First-principles data

When the KEuAu2Al2(010) surface in Cm (4.9 Å thick layer) is calculated with DFT (PBE), the magnetization M is 1.22 μB/atom.